First-principles data

According to r²SCAN, Ga2AsSb (space group Cm) (-1.5% uniaxial strain along [100]) has a lattice parameter along the a axis of 13.61 angstrom, a lattice parameter b of 4.183 angstrom, a lattice constant c of 7.255 angstrom, a ρ_calc of 5.487 g cm⁻³, an average nearest-neighbor distance of 2.497 angstrom and a shortest Sb nearest-neighbour distance of 2.615 angstrom. According to r²SCAN, Pd3Al (space group I4/mcm) has a lattice parameter along the a axis of 5.370 angstrom, a lattice constant c of 8.077 angstrom, a ρ_calc of 9.874 g cm⁻³ and an average nearest-neighbor distance of 2.557 angstrom. At the r²SCAN+D3(BJ) level, MgPb2I6 (space group C2/m) ([010] axis strained uniaxially by +3%) shows a lattice parameter along the a axis of 15.92 angstrom, a lattice parameter b of 4.535 angstrom, a lattice constant c of 10.57 angstrom, a ρ_calc of 5.383 g cm⁻³, an average nearest-neighbor distance of 3.065 angstrom and a shortest Mg nearest-neighbour distance of 2.901 angstrom. According to r²SCAN, KNaMg2Bi2 (space group P4mm) has a lattice parameter along the a axis of 4.803 angstrom, a lattice constant c of 8.168 angstrom, a ρ_calc of 4.658 g cm⁻³ and an average nearest-neighbor distance of 3.154 angstrom.